First-principles data

| Formula | Space group | System | experimental value | Functional | Remark | Result |
|---|---|---|---|---|---|---|
| Ti2ZrN3 | I4/mmm | tin substituting for titanium, 1 in every 10 substituted | - | r2SCAN | - | density of states within about 0.4 eV of the Fermi level 0.374 states/eV per atom |
| Ga2Al2NAsP2 | Cm | - | - | PBE | - | energy of mixing from Ga2Al2NP3 and Ga2Al2NAs3 in the Cm structure -9.116 meV/atom |
| ullmannite-type PdSbTe | - | - | - | optB86b-vdW | - | density of states within about 0.4 eV of the Fermi level 0.451 states/eV per atom |
| Na2Cd3Se2S2 | Cmm2 | - | - | PET-OMAD-S (machine-learned potential) | - | volume 26.0 Å³ per atom |
| CoNiAl2 | P4/mmm | (110)-oriented surface, 8.0 Å thick film | - | PBEsol | - | surface energy 2.05 J/m² |
| ScInN2 | Pmmn | - | - | SevenNet-0 (machine-learned potential) | without LO-TO splitting | highest zone-center phonon frequency 492 cm⁻¹ |
| Mg2Sn2As3 | R3m | (11-20) surface, 10.1 Å film | - | PBEsol | - | work function 4.16 eV |
| RhTe | P63/mmc | neutral N interstitial, 32-atom cell | - | PBE | - | density of states within about 0.4 eV of the Fermi level 0.617 states/eV per atom |
| HfZrSe2Te2 | P2/m | - | - | rev-vdW-DF2 | - | mean spacing of the layers 6.534 Å |
| Ga2LuAlO6 | R3 | - | - | MACE-MPA-0 (machine-learned potential) | - | bulk modulus 184 GPa |
| NbW2S6 | Cm | ultrathin sheet, number of layers: 1 | - | r2SCAN | - | density of states within about 0.2 eV of the Fermi level 0.303 states/eV per atom |
| Pb2ZnO3 | P4mm | indium substituting for lead (site 3 of 4), x_In = 25% | - | LDA | - | net spin moment of the cell 0.952 μB; largest spin moment on one atom 0.167 μB |
| CsRb3 | Fm-3m | barium substituting for cesium, 1 in every 8 substituted | - | PBEsol | - | substitution energy 0.60 eV |
| barium monosilicide (BaSi) | Cmcm | - | - | PBE+D3(BJ) | doubtful | mean Fermi velocity 2.898 10⁵ m/s |
| Zn3S2Se | Imm2 | (010)-oriented surface, 11.6 Å thick film | - | optB88-vdW | - | ionization potential 5.96 eV |
| Ru2FeSn | Fm-3m | (110)-oriented surface, 8.7 Å thick film | - | r2SCAN | - | density of states within about 0.2 eV of the Fermi level 0.644 states/eV per atom; spin polarisation near the Fermi level 18.25 %; largest spin moment on one atom 3.266 μB |
| Mg4Zn3HgSe2Te6 | Cm | - | - | PBE | - | hole mass (harmonic mean over directions) 0.544 m_e; energy of mixing from Mg2Hg2SeTe3 and Mg2Zn2SeTe3 in the Pmm2 structure 1.107 meV/atom |
| Si3Ge2Sn | P3m1 | - | - | PBE | doubtful | density of states within about 0.2 eV of the Fermi level 0.067 states/eV per atom |
| TiNbCu2 | P2/m | (001) surface, 8.8 Å film | - | PBE | - | work function 4.45 eV |
| Si5C4Ge | Cm | arsenic substituting for carbon (site 3 of 4), 1 in every 12 substituted | - | PBEsol | - | density of states within about 0.4 eV of the Fermi level 0.142 states/eV per atom |
| monoclinic tungsten diphosphide | - | - | - | PBEsol | - | shortest distance between two atoms 2.192 Å |
| Sc3AlN4 | R-3m | (11-20)-oriented surface, 4.7 Å thick film | - | LDA | - | electron affinity 3.41 eV |
| osbornite (titanium nitride) | - | (001)-oriented surface, 8.4 Å thick film | TiN (Fm-3m): work function 4.5 eV (approximate value) | PBEsol | - | work function 2.82 eV |
| Ag2CuAl | P3m1 | - | - | PET-OMat-S (machine-learned potential) | - | bulk modulus 98 GPa |